{"compound": "B20 RhSn", "system": "(001) surface plane, 7.7 Å film", "method": "PBEsol", "mean distance to the nearest neighbour [Å]": 2.632, "distance between the film's outermost nuclei [Å]": 6.078, "shortest distance between two atoms [Å]": 2.602}
{"compound": "intermetallic CoCuSn", "space_group": "P6₃/mmc", "system": "(112̄0) surface plane, 4.2 Å film", "method": "PBEsol", "mean distance to the nearest neighbour [Å]": 2.581, "distance between the film's outermost nuclei [Å]": 2.676, "shortest distance between two atoms [Å]": 2.579}
{"compound": "intermetallic MnFe₅", "space_group": "P2/m", "system": "(100) surface plane, 9.6 Å film", "method": "PBEsol", "remark": "doubtful", "mean distance to the nearest neighbour [Å]": 2.301, "distance between the film's outermost nuclei [Å]": 8.542, "shortest distance between two atoms [Å]": 2.130}
{"compound": "lanthanum bismuth antimonide (La₄BiSb)", "space_group": "I4mm", "system": "(100) surface plane, 9.4 Å film", "method": "PBE", "mean distance to the nearest neighbour [Å]": 3.294, "distance between the film's outermost nuclei [Å]": 7.589, "shortest distance between two atoms [Å]": 3.233}
{"compound": "barium sulfide (Ba₂S₃)", "space_group": "I4₁md", "system": "(110) surface plane, 6.2 Å film", "method": "r²SCAN", "mean distance to the nearest neighbour [Å]": 2.659, "distance between the film's outermost nuclei [Å]": 5.161, "shortest distance between two atoms [Å]": 2.094}
{"compound": "ordered Cd₀.₅Hg₀.₅Se", "space_group": "P3m1", "system": "(112̄0) surface plane, 4.4 Å film", "method": "PBE", "mean distance to the nearest neighbour [Å]": 2.600, "distance between the film's outermost nuclei [Å]": 2.630, "shortest distance between two atoms [Å]": 2.599}
{"compound": "titanium tantalum silicide (TiTaSi₄)", "space_group": "P2/c", "system": "(001) surface plane, 8.3 Å film", "method": "PBEsol", "mean distance to the nearest neighbour [Å]": 2.509, "distance between the film's outermost nuclei [Å]": 7.310, "shortest distance between two atoms [Å]": 2.474}
{"compound": "ordered W₀.₅Mo₀.₅N", "space_group": "Imm2", "system": "(100) surface plane, 7.2 Å film", "method": "PBE", "mean distance to the nearest neighbour [Å]": 2.126, "distance between the film's outermost nuclei [Å]": 5.616, "shortest distance between two atoms [Å]": 2.070}
{"compound": "intermetallic Ni₃Sn₂", "space_group": "Pnma", "system": "(100) surface plane, 10.6 Å film", "method": "PBEsol", "mean distance to the nearest neighbour [Å]": 2.506, "distance between the film's outermost nuclei [Å]": 9.763, "shortest distance between two atoms [Å]": 2.404}
{"compound": "molybdenum gallium sulfide (Mo₄GaS₈)", "space_group": "F4̄3m", "system": "(001) surface plane, 9.7 Å film", "method": "PBEsol", "mean distance to the nearest neighbour [Å]": 2.305, "distance between the film's outermost nuclei [Å]": 7.498, "shortest distance between two atoms [Å]": 2.265}
{"compound": "Pb1 S1 Se1 Sn1", "space_group": "R3m", "system": "(112̄0) surface plane, 4.3 Å film", "method": "PBE", "mean distance to the nearest neighbour [Å]": 2.693, "distance between the film's outermost nuclei [Å]": 2.101, "shortest distance between two atoms [Å]": 2.624}
{"compound": "red mercuric iodide", "system": "two-dimensional structure, 2 layers", "method": "r2SCAN+D3(BJ)", "mean distance to the nearest neighbour [Å]": 2.828, "mean spacing of the layers [Å]": 6.369}
{"compound": "sodium lithium yttrium selenide (NaLiY₂Se₄)", "space_group": "C2/m", "system": "(010) surface plane, 6.1 Å film", "method": "PBEsol", "mean distance to the nearest neighbour [Å]": 2.734, "distance between the film's outermost nuclei [Å]": 4.194, "shortest distance between two atoms [Å]": 2.602}
{"compound": "Hg", "space_group": "Im-3m", "system": "(001) surface, 9.4 Å film", "method": "PBE", "mean distance to the nearest neighbour [Å]": 3.521, "distance between the film's outermost nuclei [Å]": 8.947, "shortest distance between two atoms [Å]": 3.519}
{"compound": "ordered Ta₀.₅Nb₀.₅Ru", "space_group": "P2/m", "system": "(100) surface plane, 4.5 Å film", "method": "PBEsol", "mean distance to the nearest neighbour [Å]": 2.561, "distance between the film's outermost nuclei [Å]": 2.319, "shortest distance between two atoms [Å]": 2.560}
{"compound": "Al2 C1 Te1", "space_group": "R3m", "system": "(112̄0) surface plane, 3.6 Å film", "method": "PBEsol", "mean distance to the nearest neighbour [Å]": 2.063, "distance between the film's outermost nuclei [Å]": 2.697, "shortest distance between two atoms [Å]": 1.870}